[DFT-PBEsol] brownmillerite Sr₂In₂O₅, -0.8% uniaxial deformation along [100] (remark: doubtful): static dielectric constant κ = 13.6
[SevenNet-0 (machine-learned potential)] H₄CuO₂Br₂ (space group C2/m, no. 12) (remark: not the ground state): lowest optical-branch frequency at the BZ center (negative for an imaginary mode) = -117.0 cm⁻¹
[rVV10] Hf₆TeSe₃ (space group Amm2, no. 38), +0.5% (001) biaxial strain: volume per atom = 23.2 Å³ per atom
[optB88-vdW] RbKAuAs (space group Ama2, no. 40): volume per atom = 31.1 Å³ per atom
[PET-OMat-S (machine-learned potential)] Y₄TiAl₅ (space group P4/mmm, no. 123): lowest optical-branch frequency at the BZ center (negative for an imaginary mode) = 67.96 cm⁻¹
[GW (G0W0 from HSE06)] CsRbAgSb (space group Ama2, no. 40), -1.5% (001) biaxial strain: calculated VBM–CBM gap = 2.25 eV
[PBEsol+D3] MgHgZnCdTe₄ (space group Cm, no. 8), -2% (010) biaxial strain: calculated VBM–CBM gap = 0.85 eV
[HISS] Ru₂CuAl₃ (space group P4/mmm, no. 123): average DOS within approximately ±0.4 eV of the Fermi level = 0.188 states/eV per atom